Computed values

## Hf2ZrAl (Pmm2)
r2SCAN+rVV10 results
remark: doubtful: it includes the strain energy of another functional's geometry
alloy formation enthalpy from the P-6m2 parent compounds HfZr and HfAl: -55.41 meV per atom